First-principles data

According to r2SCAN+rVV10 on rev-vdW-DF2 geometries, an ordered monolayer of the aminosilane C14H16F17NSi (O-H* + R-SiMe2(NMe2) → O-SiMe2R* + HNMe2, R = 1H,1H,2H,2H-perfluorodecyl) on hydroxylated wurtzite ZnO(0001), with 5.6 bridging OH per nm² (areal density 2.77 nm⁻², 1-molecule supercell) (remark: not checked against measurements; the polar slab has an unscreened field) has a grafting energy per molecule from the vapour onto the ungrafted surface (favourable when negative) of -1.74 eV.
According to optB88-vdW on rev-vdW-DF2 geometries, an ordered monolayer of the carboxylic acid C13H10O2 (R-COOH → RCOO* + ½ H2, R = biphenyl-4-yl) on clean Pt(111) (areal density 3.75 nm⁻², 1-molecule supercell) (remark: not checked against measurements) has a grafting energy per molecule from the vapour onto the ungrafted surface (favourable when negative) of -1.09 eV.